{"formula": "Zn3Ag9La", "sg": "P-1, triclinic", "xc": "r2SCAN", "density of states N(E) averaged over approximately E_F ± 0.4 eV [states/eV per atom]": 0.380}